Calculated properties

With DFT-PBEsol, we obtain for potassium substituting for lanthanum (K<sub>La</sub>) in La<sub>3</sub>TiBi<sub>5</sub> in P6<sub>3</sub>/mcm, No. 193 (1 in every 12 substituted) (remark: doubtful) an average DOS within approximately ±0.4 eV of the Fermi level of 0.427 states/eV per atom.
Calculations on magnesium substituting for bismuth (Mg<sub>Bi</sub>) in BaAu<sub>2</sub>Bi<sub>4</sub> in P4<sub>2</sub>/mnm, No. 136 (dopant: Mg, 12.5%) with rMGGAC yield an average DOS within approximately ±0.4 eV of the Fermi level of 0.399 states/eV per atom.
Calculations on Ag<sub>3</sub>ClF<sub>5</sub> in Imm2, No. 44 with SCAN+rVV10 yield an average DOS within approximately ±0.4 eV of the Fermi level of 0.617 states/eV per atom.
With DFT-HSE06, we obtain for RuPt<sub>4</sub>NiGe<sub>4</sub> in Amm2, No. 38 an average DOS within approximately ±0.4 eV of the Fermi level of 0.364 states/eV per atom.